Calculated properties

La3FeGa3Ge2 in P31m, neutral La interstitial, 27-atom cell, from the pure elements
functional: DFT-PBEsol
remark: doubtful: the cells may be in different spin or electronic states, so their differences needn't come from the stated change
E_form: 2.18 eV

MgCd4HgS6 in Cm, neutral S vacancy (site 2 of 6), 36-atom cell, from the pure elements
functional: DFT (r2SCAN)
E_form: 3.21 eV